Calculations on the gas-phase dissociative ionization e⁻ + CuCp(OH2) → CuCp⁺ + H2O + 2 e⁻ with PBE0-D3(BJ)//ωB97X-D3(BJ) (remark: not checked against measurements) yield a thermochemical threshold at 0 K of 8.28 eV.